DFT-PBE predicts that Ta2WTiO8 [Pm] (lattice parameters set to V2WTiO8 values) has a mean nearest-neighbor separation of 1.947 Å and an avg. NN distance at the Ta site (6 neighbors) of 2.002 Å.

DFT-PBE predicts that In4GaBi5 [R3m] (under biaxial strain of +2.25% in the (0001) plane, other dimensions fixed) has a mean nearest-neighbor separation of 2.955 Å, a distance from bismuth to the closest atom in its first coordination shell of 2.827 Å and a longest center-to-vertex distance in the Bi coordination polyhedron of 2.999 Å.

DFT-PBE predicts that a two-dimensional structure of Pt2SSe3 (strained +2.4% along both in-plane axes) has a mean nearest-neighbor separation of 2.490 Å, a distance between the outermost atomic planes of 2.596 Å, a distance from platinum to the closest atom in its first coordination shell of 2.436 Å and a longest center-to-vertex distance in the Pt coordination polyhedron of 2.566 Å.

PBE+D3(BJ) gives SnO [Pmn21] (+1% biaxial strain in the (010) plane, other dimensions held) a mean nearest-neighbor separation of 2.150 Å, a distance from oxygen to the closest atom in its first coordination shell of 2.150 Å and a longest center-to-vertex distance in the O coordination polyhedron of 2.172 Å.

DFT-PBEsol gives a two-dimensional structure of PbO (+2% uniaxial strain along the shortest lattice vector, other dimensions fixed) a mean nearest-neighbor separation of 2.225 Å, a distance between the outermost atomic planes of 2.686 Å, a distance from oxygen to the closest atom in its first coordination shell of 2.225 Å and a longest center-to-vertex distance in the O coordination polyhedron of 2.498 Å.

DFT-PBEsol predicts that a two-dimensional structure of Ge2SSe (strained +0.5% along both in-plane axes) has a mean nearest-neighbor separation of 2.442 Å, a distance between the outermost atomic planes of 2.489 Å, a distance from germanium to the closest atom in its first coordination shell of 2.369 Å and a longest center-to-vertex distance in the Ge coordination polyhedron of 2.644 Å.

DFT-PBEsol gives NaLaSn2O6 [I-42m] (under biaxial strain of +2% in the (110) plane, other dimensions fixed) a mean nearest-neighbor separation of 2.169 Å, a distance from sodium to the closest atom in its first coordination shell of 2.641 Å and a longest center-to-vertex distance in the Na coordination polyhedron of 2.830 Å.

DFT-r2SCAN gives TaMoCSi [R3m] (under biaxial strain of +1.6% in the (0001) plane, other dimensions fixed) a mean nearest-neighbor separation of 2.295 Å, a distance from molybdenum to the closest atom in its first coordination shell of 2.127 Å and a longest center-to-vertex distance in the Mo coordination polyhedron of 2.127 Å.

DFT-PBEsol gives M'-YTaO4 [P2/c] (+3% biaxial strain in the (100) plane, other dimensions held) a mean nearest-neighbor separation of 1.996 Å, a distance from oxygen to the closest atom in its first coordination shell of 1.887 Å and a longest center-to-vertex distance in the O coordination polyhedron of 2.013 Å.

DFT-PBEsol predicts that Sn3S2Se [I4/mmm] (lattice parameters set to Pb3S2Se values) has a mean nearest-neighbor separation of 2.914 Å and an avg. NN distance at the Sn site (6 neighbors) of 2.982 Å.

DFT-PBEsol predicts that Hg6SSe5 [P3m1] (lattice parameters set to Cd6SSe5 values) has a mean nearest-neighbor separation of 2.604 Å and an avg. NN distance at the Hg site (4 neighbors) of 2.616 Å.

DFT-PBEsol gives Au3Ag3Bi2 [Pmm2] (on the lattice of Au3Ag3Sn2) a mean nearest-neighbor separation of 2.840 Å and an avg. NN distance at the Bi site (12 neighbors) of 3.063 Å.

rev-vdW-DF2 gives LiSn2B4 [Amm2] (lattice parameters set to LiSn2C4 values) a mean nearest-neighbor separation of 1.924 Å and an avg. NN distance at the B site (2 neighbors) of 1.582 Å.

DFT-PBE predicts that Pb3Sn2Se2Te3 [I4mm] ([110] axis strained by +3%, remaining dimensions unchanged) has a mean nearest-neighbor separation of 3.030 Å, a distance from tin to the closest atom in its first coordination shell of 3.039 Å and a longest center-to-vertex distance in the Sn coordination polyhedron of 3.373 Å.

rev-vdW-DF2 gives CdGe2HfO5 [P3m1] (lattice parameters set to ZnGe2HfO5 values) a mean nearest-neighbor separation of 2.082 Å and an avg. NN distance at the Cd site (3 neighbors) of 2.079 Å.

DFT-PBEsol predicts that SrSi6N8 [Imm2] (+3% shear deformation between [001] and [100]) has a mean nearest-neighbor separation of 1.776 Å, a distance from nitrogen to the closest atom in its first coordination shell of 1.679 Å and a longest center-to-vertex distance in the N coordination polyhedron of 1.774 Å.

DFT-PBE gives BaGe [Cmcm] ([100] axis strained by +2%, remaining dimensions unchanged) a mean nearest-neighbor separation of 3.093 Å, a distance from germanium to the closest atom in its first coordination shell of 2.686 Å and a longest center-to-vertex distance in the Ge coordination polyhedron of 2.686 Å.

DFT-PBE gives TiSiC2 [P6_3mc] (+1.12% shear deformation between [1-100] and [0001]) a mean nearest-neighbor separation of 1.924 Å, a distance from carbon to the closest atom in its first coordination shell of 1.886 Å and a longest center-to-vertex distance in the C coordination polyhedron of 2.122 Å.

DFT-PBEsol gives Zn2Sn2C3 [R3m] (on the lattice of Zn2Ge2C3) a mean nearest-neighbor separation of 1.997 Å and an avg. NN distance at the Sn site (4 neighbors) of 2.100 Å.

DFT-PBE predicts that 8H-SiC ([1-100] axis strained by +1.6%, remaining dimensions unchanged) has a mean nearest-neighbor separation of 1.902 Å, a distance from carbon to the closest atom in its first coordination shell of 1.901 Å and a longest center-to-vertex distance in the C coordination polyhedron of 1.916 Å.

DFT-PBE predicts that SrZrO3 [Imma] (on the lattice of SrRuO3) has a mean nearest-neighbor separation of 2.098 Å and an avg. NN distance at the Zr site (6 neighbors) of 2.034 Å.

DFT-PBE gives a two-dimensional structure of GaS a mean nearest-neighbor separation of 2.375 Å, a distance between the outermost atomic planes of 5.143 Å, a lattice parameter a of 3.644 Å, a lattice constant b of 21.79 Å and an avg. NN distance at the S site (3 neighbors) of 2.381 Å.

DFT-PBE predicts that TaMo2 [Fmmm] (on the lattice of WMo2) has a mean nearest-neighbor separation of 2.708 Å and an avg. NN distance at the Ta site (8 neighbors) of 2.760 Å.

DFT (LDA) predicts that Ag5Al3 [C2] (lattice parameters set to Mg5Al3 values) has a mean nearest-neighbor separation of 2.916 Å and an avg. NN distance at the Ag site (12 neighbors) of 3.018 Å.

DFT-PBE gives Pt2NiCuAl4 [Amm2] (+4.5% shear deformation between [001] and [010]) a mean nearest-neighbor separation of 2.554 Å, a distance from platinum to the closest atom in its first coordination shell of 2.587 Å and a longest center-to-vertex distance in the Pt coordination polyhedron of 3.087 Å.

DFT-PBEsol predicts that AgIn2Sn2 [I4mm] (under biaxial strain of -2.25% in the (001) plane, other dimensions fixed) has a mean nearest-neighbor separation of 3.053 Å, a distance from tin to the closest atom in its first coordination shell of 2.998 Å and a longest center-to-vertex distance in the Sn coordination polyhedron of 3.353 Å.

DFT-PBE predicts that Si7Ge4Sn3 [Cm] (under biaxial strain of +3.6% in the (010) plane, other dimensions fixed) has a mean nearest-neighbor separation of 2.508 Å, a distance from tin to the closest atom in its first coordination shell of 2.617 Å and a longest center-to-vertex distance in the Sn coordination polyhedron of 2.891 Å.

DFT-r2SCAN predicts that BaCaPd4Sb4 [I4/mmm] (on the lattice of BaCaPd4As4) has a mean nearest-neighbor separation of 2.745 Å and an avg. NN distance at the Sb site (6 neighbors) of 2.661 Å.

DFT-PBEsol gives Zn2Sn2P3As [C2] (under biaxial strain of +2% in the (010) plane, other dimensions fixed) a mean nearest-neighbor separation of 2.444 Å, a distance from phosphorus to the closest atom in its first coordination shell of 2.392 Å and a longest center-to-vertex distance in the P coordination polyhedron of 2.557 Å.

rev-vdW-DF2 predicts that CoCl2 [C2/m] (on the lattice of FeCl2) has a mean nearest-neighbor separation of 2.405 Å and an avg. NN distance at the Co site (6 neighbors) of 2.427 Å.

DFT-PBEsol predicts that Fe3Ni2 [Fmmm] (under biaxial strain of +1% in the (001) plane, other dimensions fixed) has a mean nearest-neighbor separation of 2.412 Å, a distance from iron to the closest atom in its first coordination shell of 2.408 Å and a longest center-to-vertex distance in the Fe coordination polyhedron of 3.074 Å.

DFT-PBEsol predicts that Li2Ga [P-62m] (on the lattice of Ag2Ga) has a mean nearest-neighbor separation of 2.713 Å and an average distance from the Li site to its first coordination shell of 2.874 Å.